compound  space group  method  work function Φ [eV]
(210)-oriented WSc3N surface  No. 221  r²SCAN  3.26
(102)-oriented Be2NiFe surface  No. 123  r²SCAN  5.12